First-principles data

LaAuAs (space group P63/mmc) was studied in DFT-PBEsol, where its compression modulus equals 93 GPa. A B-on-C substitution (B$_\text{C}$) in SrCO$_{3}$ (space group Imm2) (1/8 substitution) was studied in hybrid DFT (HSE06), where its a-axis lattice constant equals 3.865 Å, its lattice parameter b equals 6.908 Å, its c equals 5.209 Å, its mean distance between the dopant and its 3 nearest neighbours equals 1.350 Å and its ΔV/V (per-atom volumes) equals 0.582 %. The (100) surface of Sr5SSe4 (space group I4/mmm) (6.5 Å film) was studied in rMS-RPBEl, where its calculated direct band gap equals 1.593 eV. ZrTi3Mn2 (space group P4/mmm) was studied in r²SCAN+rVV10, where its DOS within ~0.4 eV of E$_{F}$ equals 1.063 states/eV per atom.